Rh [Fm-3m], (211) surface by optB88-vdW//rev-vdW-DF2 (remark: not checked against measurements) => work function 5.16 eV [experiment: Rh (fcc, Fm-3m): work function 4.8 eV (photoelectric)]
Mn-substituted Co(0001) with 25% Mn in the first atomic layer by RPBE (remark: the added element's arrangement is assumed) => work function 4.51 eV